Formula, Symmetry, Case, Method, Mean radial shift ⟨Δr⟩ of the defect's first neighbours (negative if inward) [angstrom], Largest host-atom relaxation distance [angstrom]
HMnOCl, Cmc21, "neutral Mn-on-Cl antisite, 32-atom cell", r2SCAN, 0.043, 0.829